Calculated properties

- Ca2NH in P-3m1: rVV10 calculated minimum direct band gap 1.679 eV
- WTa2Al in P4_2/mmc: r2SCAN-L E_form -0.11 eV per atom
- Cs4SiCN4 in C2/m: SCAN0 calculated band gap 3.22 eV
- Sc2Ag3 in I4/mmm, at 2.5 GPa: PET-OMat-S (machine-learned potential) cell volume per atom 19.0 Å^3/atom
- BVO4 in I41/amd: r2SCAN E_form -2.34 eV per atom
- RhSn2 in I4/mcm, +1% biaxial strain in the (001) plane: HSE06 DOS near EF (about ±0.2 eV) 0.293 states/eV per atom, strain-induced change in total energy 3.143 meV per atom, ⟨σ∥⟩ (tension positive) 2.517 GPa
- Al2Te2ClBr in Cm: HISS+SOC calculated minimum direct band gap 3.334 eV
- Hf2Mo in Cmcm: PBEsol lowest zone-centre optic mode frequency (negative when imaginary) 71.13 cm-1
- W3MoS3Se5 in P3m1, -1% biaxial strain in the (0001) plane: r2SCAN+D3(BJ) cell volume per atom 19.2 Å^3/atom
- spinel ZnSc2O4: HSE06 calculated band gap 4.86 eV
- TiRh7 in Fm-3m, +3% biaxial strain in the (001) plane: vdW-DF3-opt1 DOS near EF (about ±0.2 eV) 0.963 states/eV per atom, strain-induced change in total energy 30.35 meV per atom, ⟨σ∥⟩ (tension positive) 11.14 GPa
- Ti3NbCN3 in P4/mmm, on the lattice of Ti3HfCN3: r2SCAN DOS near EF (about ±0.2 eV) 0.404 states/eV per atom
- antiperovskite Cu3ZnN: PBEsol lowest zone-centre optic mode frequency (negative when imaginary) -31.63 cm-1
- CoB in Cmcm, +1.12% shear strain between [010] and [100]: SCAN+rVV10 DOS near EF (about ±0.2 eV) 0.313 states/eV per atom, average band velocity magnitude at EF 3.355 10⁵ m/s, strain-induced change in total energy 0.377 meV per atom, shearing stress 1.779 GPa
- NaSrAs in F-43m: PBEsol E_form -0.84 eV per atom
- 2H-WTe2: evGW0@r2SCAN calculated minimum direct band gap 1.386 eV